DFT results

In3GaTeSe3 [#160] was studied in r²SCAN+D3(BJ), where its mean electron mass equals 0.11 electron masses.
Within r²SCAN, K2AgAuSe2 [#12] (keeping the K2AgAuS2 lattice) is found to have a transverse speed of sound in a polycrystal of 1.405 km/s and an elastic Debye temperature of 156.8 K.